At the HISS level, SnCr2CoO6 (No. 146) (remark: doubtful) shows a directional harmonic mean hole mass ⟨1/mh*⟩⁻¹ of 6.060 mₑ.

According to BEEF-vdW, Pb2Tl2S3 (No. 12) has a directional harmonic mean hole mass ⟨1/mh*⟩⁻¹ of 0.280 mₑ.

According to SOGGA, ordered Ba0.25Sr0.25Ca0.5S2 (No. 3) has a directional harmonic mean hole mass ⟨1/mh*⟩⁻¹ of 0.604 mₑ, a Hill-averaged shear modulus GH of 17.22 GPa, an E_VRH of 45.85 GPa, a maximum zone-centre phonon frequency ω_max of the modelled cell of 457.3 cm^-1, a ν (Hill average) of 0.331 and a longitudinal sound velocity vl (polycrystalline) of 4.619 km s⁻¹.

According to TASK, BaSrPt2O6 (Amm2) has a directional harmonic mean hole mass ⟨1/mh*⟩⁻¹ of 1.880 mₑ.